Simulation summary

sodium zirconium telluride Na2ZrTe3 [C2/m] by r2SCAN+rVV10 -> average volume per atom 29.4 Å³ per atom
MgVO3 [Cmcm] by r2SCAN -> highest magnetic moment on any atom 0.71 μB, saturation magnetic polarisation J_s 0.00 T, E(lowest non-FM order) − E(FM) -1 meV per magnetic atom
AgHg2BS4 [Pmn21] by TASK -> computed min. direct gap minus E_g (TASK mGGA) 0.00 eV
alpha-RbN3 [I4/mcm] by r2SCAN -> modulus of rigidity (G) 10 GPa, Young modulus 27 GPa